DFT results

Compound	Symmetry	System	Theory	Remark	Result
TiSi2 (titanium silicide)	Cmcm	freestanding 2.25 nm (010) film, 16-atomic-layer slab, Si-terminated on both sides, unrelaxed spacing of 1.99 Å to the subsurface Ti layer, T = 300 K, transport along [100], projected onto atomic spheres	DFT-r2SCAN	-	G_layer/G_total (ballistic, layer 7 from the top, Ti) 10.0 %; G_layer/G_total (ballistic, layer 8 from the top, Si) 0.9 %
NbAs (niobium arsenide)	I41md	freestanding 2.95 nm (001) film, asymmetric slab of 20 atomic layers, Nb-terminated top surface with an ordered H adlayer at 8.3 atoms/nm², T = 300 K, transport along the lower-conductance in-plane <100> direction, projected onto atomic spheres	DFT-r2SCAN	magnetic here, unlike the bulk, perhaps spuriously; its moments are unsure; functionals differ widely on its moments; not relaxed again in its lowest spin state; another spin state competes	relative contribution of adsorbed hydrogen to the ballistic conductance 0.1 %; G_layer/G_total (ballistic, layer 1 from the top, Nb) 18.8 %; G_layer/G_total (ballistic, layer 2 from the top, As) 1.4 %; G_layer/G_total (ballistic, layer 3 from the top, Nb) 9.2 %; G_layer/G_total (ballistic, layer 4 from the top, As) 0.8 %; G_layer/G_total (ballistic, layer 5 from the top, Nb) 5.7 %
CuAl2	I4/mcm	free-standing 1.1 nm thick (100) film, 11 atomic layers, both faces Al-terminated and cut 1.09 Å above the next Al layer, with 3.5 N atoms/nm² adsorbed in an ordered layer on the top face, 300 K, current along [001], by projection on atomic spheres	DFT-r2SCAN	partly reconstructed from the ideal cut	G_layer/G_total (ballistic, layer 6 from the top, Cu) 14.6 %; G_layer/G_total (ballistic, layer 7 from the top, Al) 6.4 %; G_layer/G_total (ballistic, layer 8 from the top, Al) 5.3 %; G_layer/G_total (ballistic, layer 9 from the top, Cu) 15.9 %; G_layer/G_total (ballistic, layer 10 from the top, Al) 6.4 %; G_layer/G_total (ballistic, layer 11 from the top, Al) 6.1 %
CoSi (cobalt silicide)	P213	freestanding 1.1 nm (100) film, 20 at. layers, each face Co/Si-term. and cut 0.87 Å above next Co/Si layer, ordered N(ads) on top face, 5.2 at./nm², T = 300 K, I ∥ higher-conductance in-plane <100>, atomic-sphere-projected	DFT-r2SCAN	magnetic here, unlike the bulk, perhaps spuriously; functionals differ widely on its moments; the adsorbed layer is unstable against desorbing as molecules	G_layer/G_total (ballistic, layer 18 from the top, Si) 2.0 %; G_layer/G_total (ballistic, layer 19 from the top, Si) 1.7 %; G_layer/G_total (ballistic, layer 20 from the top, Co) 9.1 %